DFT results

r2SCAN+rVV10//rev-vdW-DF2 gives the sublimation 1/2 Y2(C4H14NSi2)6(s) → YC12H42N3Si6(g) (C4H14NSi2 has SMILES C[SiH](C)[N-][SiH](C)C) (molecular crystal, space group P-1, 2 formula units per primitive cell) (remark: the same calculation in rev-vdW-DF2 missed its lab check on differences between like compounds) a static sublimation energy (no vibrations) of 172.5 kJ/mol and a sublimation enthalpy at 298 K of 165.1 kJ/mol.
HSE06 on r2SCAN geometries gives an O atom (bonded to 1 Ga and 2 Zn; to 1 In, 1 Ga and 2 Zn without the defect; 2.90 Å from the defect) at an O vacancy holding one H (charge -1; as H on metal; the missing O was bonded to 2 In and 1 Ga; nearest metals Ga at 2.0 Å, In at 2.6 Å, In at 2.9 Å, Ga at 2.9 Å and Zn at 3.3 Å) in a-InGaZnO4 (low density, 5.53 g/cc) (remark: such values missed their lab check; a learned potential made the glass; metals trap two of the electrons, and in HSE06 such forms are almost never as stable as charge +1) a quadrupole coupling C_Q of ¹⁷O of -4.74 MHz.
LC-ωPBE-D3(BJ)/SMD//B3LYP-D4 predicts that Ge–H oxidation in GeH(SiH3)(OH)–H (SiGe model cluster) by HO2⁻(aq) (3 further explicit waters, etchant at 1 mol/L, multistep oxidation) (remark: this method missed its lab check; the change with temperature is unreliable; ωB97M-V's barriers for Ge and SiGe are far above those from measured etch rates) has a log10 of the Eyring rate per bond in s⁻¹ (80 °C, 1 mol/L of etchant) of -9.0.
RPBE//rev-vdW-DF2 predicts that the bond scission of adsorbed SiH2Br that gives SiHBr* and H* on molybdenum (110) (remark: not checked against measurements) has a reaction energy (each species adsorbed separately) of -0.44 eV.
rev-vdW-DF2 predicts that atomic O adsorbed on Ru(0001) precovered with 1.9 chd per nm² (1.59 nm² cell, chd: 1,3-cyclohexadiene) (remark: this method missed its lab check on clean surfaces) has a formation energy (against H2O(g) and H2(g)) of -0.74 eV.
r2SCAN on r2SCAN+rVV10 geometries gives the adsorbed product of the step O-ZnEt* + O3 → O-Zn(OOOEt)* (earlier: ZnEt2 binds at O-H and loses Et as C2H6) on hydroxylated wz-ZnO(0001) (5.6 μ-OH nm⁻²) (coverage 0.92 per nm²) (remark: the slab has an unscreened polarization field; the product may have lower forms) a shift of the vacuum level by the adsorbate (relative to the adsorbate-free surface) of 1.55 eV.
DLPNO-CCSD(T)/CBS//B3LYP-D4 plus ωB97M-V/SMD solvation predicts that the breaking of the Al-O bond by aqueous F⁻ in aluminum silicate modeled as the cluster Al(OH)2(H2O)-OSi(OH)3 (3 further explicit waters, etchant at 1 mol/L, a path on which the metal first binds the new group) (remark: this method missed its lab check; in ωB97M-V/SMD it lies below a neighboring minimum, so is no barrier from that side; includes the metal's uptake of water; the metal may hold too few waters; forms with a further bridge, which can be much lower, were left out) has a Gibbs energy of the third transition state relative to the separated reactants (Al-O breaks, 25 °C) of -8.8 kJ/mol.
harmonic transition-state theory on rev-vdW-DF2 predicts that the dissociation of adsorbed I2 to 2 adsorbed I atoms on the Si termination of tetragonal MoSi2(112) (remark: this method missed its lab check on barriers; the saddle is mainly another motion than the bond's breaking) has a log10 of the forward rate constant in s⁻¹ (200 °C) of 11.5, a log10 of the forward rate constant in s⁻¹ (300 °C) of 11.7, a log10 of the forward rate constant in s⁻¹ (400 °C) of 11.7, a log10 of the backward rate constant in s⁻¹ (300 °C, per site at unit coverages) of -5.1 and a log10 of the reaction probability per collision from the gas (300 °C) of 0.0.
PBE0-D3(BJ)//ωB97X-D3(BJ) gives the gas-phase dissociative electron attachment e⁻ + GaMe2(acac) → GaMe2⁻ + acac (acac: acetylacetonato) (remark: not checked against measurements) a thermochemical threshold energy at 0 K of 3.69 eV.
HSE06 on r2SCAN geometries predicts that an In atom (neighbours O at 2.10, 2.11, 2.16, 2.38 and 2.40 Å; H at 1.88 Å; nearest metal Zn at 2.82 Å; 1.88 Å from the defect) at interstitial H (charge -1; as H on metal; nearest metals In at 1.9 Å, Ga at 2.0 Å, Ga at 2.1 Å, Ga at 2.8 Å and Zn at 3.4 Å) in amorphous indium gallium zinc oxide with an atomic ratio of In:Ga:Zn = 4:2:3 (remark: such values missed their lab check, which had only other elements; a learned potential made the glass; usually not the lowest form at this charge) has a quadrupole coupling C_Q of ¹¹⁵In of -143 MHz and a field-gradient asymmetry η of 0.56.
DD-r2SCAN predicts that Si on Al's site next to a vacancy of Al in theta-Al2O3 [C2/m] (in its lowest form at each charge) (remark: not checked against measurements) has a relaxation volume (charge -2, Fermi level at the valence band top) of -2.9 Å³, a relaxation volume (charge -2, Fermi level at the conduction band bottom) of -17.4 Å³, a slope of the formation energy with tensile biaxial strain in the (001) plane (charge -2, Fermi level at the valence band top) of 175 meV/% and a slope of the formation energy with tensile strain under uniaxial stress along [100] (charge -2, Fermi level at the valence band top) of -85 meV/%.
HSE06 on r2SCAN+rVV10 geometries predicts that monoclinic (P21/c) HfO2 with Ca on 3.12% of the cation sites and compensating vacancies on 1.56% of the O sites (clamped to the polar phase's (111) plane at +3% biaxial strain, in its own lowest orientation, one quasi-random Hf31CaO63 cell) (remark: not checked against measurements) has a computed band gap (counting any defect levels) of 5.3 eV.
r2SCAN+rVV10//rev-vdW-DF2 gives *RhH(PF3)4 + *H → *Rh(PF3)4 + *H2 on Rh(111) (remark: this method puts whole depositions too far uphill; an adsorbed state has a lower form, perhaps behind a barrier; the slab's lower magnetic state isn't used) a reaction energy (each species adsorbed separately) of -0.67 eV.
RPBE//r2SCAN+rVV10 predicts that Cl/Cu(111) with 13.7 Cl atoms nm⁻² adsorbed on the originally clean surface (0.66 nm² cell) (remark: a rebuilt layer, which a real surface needn't reach; r2SCAN+rVV10 missed its lab check on level shifts) has a work function of 5.84 eV and a change in work function from the unmodified surface of 1.18 eV.
r²SCAN predicts that silicon (Si) [Fd-3m, No. 227] (under a constant hydrostatic pressure of 4 GPa, in tension along [100], other stresses relaxed, stress and strain counted from the hydrostatic state) has a true tensile stress (at 30% tensile strain) of 29.9 GPa.
r2SCAN+rVV10 predicts that one Ir adatom on free-standing graphene containing a V3 triple vacancy (remark: not checked against measurements; the atom falls into the opening, which then holds it; leaving the opening costs more) has a barrier to pass through the sheet from where it lands of 0.00 eV.